Computed values

compound	space group	theory	result
rhombohedral GeSi₆C	#160	PBEsol	mean density of states in a window of roughly ±0.2 eV centred on EF 0.058 states/eV per atom
rhombohedral CoPtGe₄	#166	PBEsol	mean density of states in a window of roughly ±0.2 eV centred on EF 0.267 states/eV per atom; G_Hill 34.79 GPa; VRH Young's modulus 96.25 GPa; elastic tensor component C11 183.3 GPa; elastic tensor component C12 108.6 GPa; elastic tensor component C13 116.6 GPa